Simulation summary

* AgAlO2 (space group Pna21), Si on Al's site: DFT-HSE06 transition level above valence band (+1/0) 2.32 eV, transition level below conduction band (+1/0) 0.07 eV
* Zn$_2$Si$_2$As$_3$P (space group C2), P vacancy (V$_\text{P}$): r²SCAN with HSE06 band edges (remark: further charges may be stable) zero phonon line (electron capture at charge +1) 1.00 eV, relaxation energy (electron capture at charge +1) 0.17 eV, mean phonon energy (electron capture at charge +1) 28 meV, lower bound on the Huang Rhys factor (electron capture at charge +1) 6.3, classical barrier to nonradiative capture (electron capture at charge +1) 0.97 eV, emission peak if radiative (electron capture at charge +1) 0.82 eV
* barium trisulfide (BaS$_3$) (space group P2$_1$2$_1$2), S vacancy (V$_\text{S}$), Wyckoff 4c, x = 0.19, y = 0.21, z = 0.59, in the chemical potential limit that most favors the defect: r²SCAN+rVV10 with HSE06 band edges (remark: The perfect crystal gains by a distortion that a defect or a carrier set off in another calculation, so it is probably unstable at 0 K, and these numbers are for the undistorted form) formation energy with Fermi level at valence band top (charge +2) 0.80 eV, formation energy with Fermi level at valence band top (charge 0) 0.66 eV, formation energy with Fermi level at valence band top (charge -1) 2.51 eV, formation energy with Fermi level at valence band top (charge -2) 3.71 eV
* Ba$_2$ZnO$_3$ (space group C2/c), interstitial H atom (H$_\text{i}$): DD-RSH-CAM transition level above valence band (+1/-1) 3.99 eV, transition level below conduction band (+1/-1) 1.81 eV
* Sr3Al3Ge2SbO14 (space group P321), Sr vacancy: r²SCAN with HSE06 band edges (remark: further charges may be stable) unpaired electrons (charge 0) 0.00, unpaired electrons (charge -1) 1, unpaired electrons (charge -2) 0.00
* wurtzite aluminum nitride (space group P6$_3$mc), interstitial Zn (Zn$_\text{i}$) diffusion, charge state 0: DFT-HSE06 migration barrier (within the (0 0 1) plane) 0.41 eV
* two-layer pseudowollastonite (calcium metasilicate) (space group C2/c), Li substituting for Ca (Li$_\text{Ca}$), crystallographic site 8f, atomic coordinates (0.09, 0.24, 0.5): r²SCAN with HSE06 band edges (remark: further charges may be stable) unpaired electrons (charge 0) 1, unpaired electrons (charge -1) 0.00
* HfRh$_3$B(111) surface (space group Pm-3m), outermost layer a half layer of B, subsurface HfRh$_3$: DFT-r2SCAN work function 5.0 eV
* θ-aluminum oxide, interstitial C (C$_\text{i}$) diffusion, charge state -2: DFT-r2SCAN (remark: this method missed its lab check) migration barrier (along [0 1 0]) 1.29 eV
* β-strontium disilicide(101) surface, outermost layer Sr, subsurface Si: DFT-r2SCAN outer atoms move out from slab middle (Sr) -0.17 Å
* ScV$_3$O$_9$(10-1) surface (space group C2/c), outermost layer a half layer of O, subsurface VO, O and O: DFT-r2SCAN surface energy 0.7 J/m2
* ScWN$_3$ (space group P2$_1$/m), Mg substituting for Sc (Mg$_\text{Sc}$), in equilibrium with the host's decomposition products: r²SCAN with HSE06 band edges (remark: further charges may be stable) formation energy with Fermi level in mid gap 1.83 eV